Simulation summary

| Compound | Method | Remark | Result |
|---|---|---|---|
| InGaAs<sub>2</sub>–a-Pr<sub>0.7</sub>Be<sub>0.3</sub>O<sub>1.35</sub> interface | r²SCAN | a learned potential made the glass; this method failed its lab check | insulator density 5.920 g/cm³; relative permittivity of the insulating film at optical frequencies 3.983 |
| F-43m SiGe(110) on R3c BiFeO3(11-20) | r2SCAN+rVV10 | - | work of separation 2.54 J/m2; shortest nearest-neighbor distance across the interface 1.66 angstrom; interface dipole 0.42 eV |